- amorphous HfO2 film surface with an areal OH density of 6.7/nm², reaction Hf(NMe2)4 → HfC8H24N4(H)* (in which the surface's O-H bond parts, with what it took from the surface in brackets; Hf(NMe2)4 = tetrakis(dimethylamido)hafnium) at a full inhibitor layer of HCOOH (bound by HCOOH + OH* → CHO2* + H2O; 6.7 per nm²), less one molecule per cell,, surface cell area 1.19 nm², p = 10 Pa: transition-state theory on HSE06-D3(BJ)//r2SCAN+rVV10 (remark: not checked against measurements; an unconfirmed saddle; one patch of a glass that a learned potential made; with estimated vibrations) log10[k(250 °C)/s⁻¹] for the adsorbed precursor state reacting 3.2